## tetragonal Rb₃Cr(O₂)₄ [#121]
PBEsol+DMFT at 600 K, paramagnetic results
maximum DMFT instantaneous local moment √⟨m_z²⟩: 1.84 μB
maximum persistent local moment μ_loc (one Cartesian component, paramagnetic DMFT): 1.1 μB
paramagnetic bandgap E_g calculated with DMFT: 2.1 eV